Computed values

Compound & Functional & Distance to the nearest Mo atom (at its lowest site) [Å] & Height above the clean surface's outermost atom (at its lowest site) [Å] & Bader charge (at its lowest site) [e] & Magnitude of its Hirshfeld spin moment (at its lowest site) [μB] \\
\hline
H adatom on Mo(100) & DFT-PBEsol & 1.89 & 1.18 & -0.43 & 0.00 \\